Calculated properties

PET-MAD-S 1.6 (machine-learned potential) run on Ti-Pd compound Ti3Pd (I4/mmm, #139) finished: formation energy = -0.3 eV/atom
BLYP run on Ru3NiAl4 (Pmmm) (remark: doubtful: it includes the strain energy of another functional's geometry) finished: formation energy = -0.7 eV/atom
r2SCAN+D3(BJ)-ATM run on Cu2 K2 S1 Se1 (Amm2, #38) finished: formation energy = -0.8 eV/atom
DFT-PBEsol run on Ba-Pd-Ag-In compound BaPdAgIn (R3m, #160) finished: formation energy = -0.4 eV/atom